First-principles data

According to r²SCAN + T-matrix and Boltzmann transport, Pt_C in 4H-SiC (4H polytype, quasi-cubic (k) C site, charge +2, no free-carrier scattering, averaged over directions) (remark: this method missed its lab check on dopants that give free carriers; the defect's scattering is probably a little low) has a κ_L at 300 K with 1 × 10¹⁷ defects/cm³ of 421 W/(m·K), a lattice thermal conductivity κ_L (300 K, 1e18 defects/cm³) of 394 W/(m·K), a phonon thermal conductivity at 300 K and a defect density of 1 × 10¹⁹ cm⁻³ of 291 W/(m·K) and a lattice thermal conductivity at 300 K for a defect concentration of 1 × 10²⁰ cm⁻³ of 116 W/(m·K).